First-principles data

Within DFT (PBE), rhombohedral Sb in R-3m (-2.25% uniaxial strain along [1-100]) is found to have a minimum optical phonon frequency ω_min at the Γ point (imaginary modes negative) of 98.65 1/cm.
Within MACE-MPA-0 (machine-learned potential), Sc2YAlO6 in P-6m2 is found to have a minimum optical phonon frequency ω_min at the Γ point (imaginary modes negative) of -167.2 1/cm.
Within DFT-LDA, KNbCl6 in F-43m (+0.8% equibiaxial strain in (001)) is found to have a minimum optical phonon frequency ω_min at the Γ point (imaginary modes negative) of -35.08 1/cm.
Within DFT (PBE), La4InSnGe4 in P4/m is found to have a minimum optical phonon frequency ω_min at the Γ point (imaginary modes negative) of 56.04 1/cm.
Within PET-OMat-S (machine-learned potential), VZrRuN3 in P-6 is found to have a minimum optical phonon frequency ω_min at the Γ point (imaginary modes negative) of 107.7 1/cm.
cubic BaTiO3 in Pm-3m (+0.75% shear strain between [110] and [001]) was studied in DFT (PBEsol) (remark: doubtful), where its minimum optical phonon frequency ω_min at the Γ point (imaginary modes negative) equals -179.1 1/cm.
Within PET-OMAD-S (machine-learned potential), CuScTe2 in R-3m is found to have a minimum optical phonon frequency ω_min at the Γ point (imaginary modes negative) of 15.75 1/cm.
Within DFT (PBEsol), AgSnAs in P42/mmc is found to have a minimum optical phonon frequency ω_min at the Γ point (imaginary modes negative) of -52.86 1/cm.
Within MACE-MPA-0 (machine-learned potential), Sc2BiAl3O9 in Cmmm is found to have a minimum optical phonon frequency ω_min at the Γ point (imaginary modes negative) of -270.5 1/cm.
Within DFT (PBE), Tl3ClBr2 in P-6m2 (-2.4% equibiaxial strain in (0001)) is found to have a minimum optical phonon frequency ω_min at the Γ point (imaginary modes negative) of 23.54 1/cm.
Within DFT (PBEsol), SrHfSb2Te2 in P4mm (-0.75% equibiaxial strain in (100)) is found to have a minimum optical phonon frequency ω_min at the Γ point (imaginary modes negative) of 50.18 1/cm.
wurtzite CdSe (+1% strain along [0001], no Poisson relaxation) was studied in PET-OMat-S+D3(BJ) (machine-learned potential), where its minimum optical phonon frequency ω_min at the Γ point (imaginary modes negative) equals 33.48 1/cm.
Within r2SCAN meta-GGA, ScInN2 in R-3m is found to have a minimum optical phonon frequency ω_min at the Γ point (imaginary modes negative) of 137.5 1/cm, an ε∞ (isotropic average) of 8.129, a long-wavelength index of refraction (isotropic average) of 2.851 and an optical anisotropy Δn (ne − no) of -0.072.
Within DFT-LDA, PtS2 in P-3m1 (-1.6% uniaxial strain along [1-100]) is found to have a minimum optical phonon frequency ω_min at the Γ point (imaginary modes negative) of 295.5 1/cm.
Within r2SCAN meta-GGA, S in P3121 is found to have a minimum optical phonon frequency ω_min at the Γ point (imaginary modes negative) of 93.00 1/cm.
MoN in P63/mmc was studied in DFT (PBEsol), where its minimum optical phonon frequency ω_min at the Γ point (imaginary modes negative) equals 116.0 1/cm.